| formula | space group | system | functional | magnetic moment [Bohr magnetons per atom] |
|---|---|---|---|---|
| intermetallic TiAuAg₂ | I4/mmm | constrained to the ScAuAg₂ lattice | DFT (PBEsol) | 0.2 |